First-principles data

Crystal, Symmetry, Case, Theory, Remark, Result
K2AgVSe4, Fddd, "(100) surface, 7.3 Å film", HSE06 hybrid DFT, doubtful, valence band maximum below the vacuum level 4.50 eV
GaPdRuZr(100) slab, I-4m2, film thickness 8.4 Å, r2SCAN meta-GGA, -, E_surf 1.93 J/m2
HfLa2SrO6, R3, "neutral La vacancy (V_La) (site 1 of 2), cell size N_atoms = 40", r2SCAN+rVV10, -, theoretical widest DOS gap near the Fermi level EF 2.977 eV; theoretical HOMO-LUMO gap 1.202 eV
TiLaSb2(100) slab, P4/nmm, film thickness 12.7 Å, HSEsol, -, theoretical energy gap 0.00 eV
Tl5Cl3Br2, C2/m, -, vdW-DF2, doubtful: it includes the strain energy of another functional's geometry, heat of formation -1.22 eV atom⁻¹
Al3Ga2InP6(100) slab, C2, film thickness 17.6 Å, DFT (PBEsol), -, E_surf 0.92 J/m2
CuAu5Mn, P4/mmm, "neutral Mn interstitial (Mn_i), 28-atom cell, μi = μi(pure element)", HSE06 hybrid DFT, doubtful: it includes the strain energy of another functional's geometry, defect formation enthalpy ΔHf -0.39 eV
CrLiKO4, I-4, "Ta-on-Cr substitution (Ta_Cr), substitution level 1/4", DFT (PBEsol), doubtful: the cell's symmetry or starting geometry may have kept it from a lower structure, theoretical widest DOS gap near the Fermi level EF 3.003 eV; theoretical HOMO-LUMO gap 0.000 eV
IrTaTi2, -, "film with its surfaces parallel to the (110) planes, approx. thickness 9 Å, Rh instead of the outermost Ir", GAM, -, vacuum work function 4.14 eV
BaSrCdPBi, Cmc2_1, -, DFT (PBEsol), -, cell volume per atom 31.5 Å³ per atom
PbBrI(110) slab, Pnma, film thickness 10.0 Å, HSEsol, -, theoretical energy gap 3.41 eV
Al3IrY2, P6_3/mmc, -, r2SCAN+SOC, -, density of states within about 0.4 eV of the Fermi energy 0.499 states/eV per atom